According to DFT (PBEsol), YGa3 (space group Pm-3m) (-2% biaxial strain in the (001) plane) has a DOS within ~0.2 eV of EF of 0.408 states/eV per atom, a ⟨vF⟩ of 7.343 10⁵ m/s, a ΔE vs. the undeformed cell of 9.115 meV atom⁻¹ and an average in-plane stress (tensile positive) of -3.692 GPa.
At the hybrid DFT (HSE06) level, monoclinic PbSnMgTe3 (space group C2/c, #15) (C2 site ordering, fraction of unlike pairs = 71%) (remark: doubtful: a label or description may not fit the structure that was computed) shows a median optical transition energy of 2.711 eV and a total energy with respect to the Imm2-ordered phase of -1.751 meV atom⁻¹.
At the DFT (PBEsol) level, tetragonal La2Co4GeSb3 (space group P-4m2, #115) shows a lowest optical phonon frequency at Γ (imaginary shown as negative) of 61.09 cm^-1.
According to sX-LDA, tetragonal KBe4As3 (space group P4/mmm, #123) has a calculated E_gap of 0.77 eV.